First-principles data

gaseous AlBr3(C2H4), name: tribromo(ethylene)aluminium; ωB97X-D3(BJ); net Hirshfeld charge on the Al atom: 0.37 e; Hirshfeld net atomic charge on each bromine: -0.19 e; Hirshfeld charge on the C2H4 ligand: 0.20 e
gaseous AlMe(SiH3), name: methyl(silyl)aluminium; ωB97X-D3(BJ); net Hirshfeld charge on the Al atom: 0.31 e; Hirshfeld fragment charge of the CH3 ligand: -0.19 e; q_Hirshfeld(SiH3): -0.13 e; Hirshfeld spin density on Al: 0.75; sum of Hirshfeld atomic spin populations over the methyl ligand: 0.09; Hirshfeld ρ_spin(SiH₃): 0.16